Computed values

* HfScRh<sub>2</sub>Cu<sub>2</sub>Si<sub>4</sub> (C222, #21): r2SCAN-L (remark: doubtful: it includes the strain energy of another functional's geometry) alloy formation enthalpy from the I-4m2 parent compounds ScRhCuSi<sub>2</sub> and HfRhCuSi<sub>2</sub> 3.533 meV atom⁻¹